| crystal | space group | system | theory | remark | result | lab value |
|---|---|---|---|---|---|---|
| Si | R-3m | Ge substituting for Si, under +1% of biaxial strain in the (111) plane, 1 in 32 | HSE06@PBE | doubtful: the k-points may have missed a band edge, or a crossing of bands | computed widest gap near the Fermi level 1.115 eV; computed gap between filled and empty levels 1.115 eV | undoped Si (cubic, Fd-3m): band gap 1.11 eV |
| Zn5S3Se2 | R3m | (11-20) surface, 3.9 Å film | PBE+D3 | - | electron affinity 2.7 eV | - |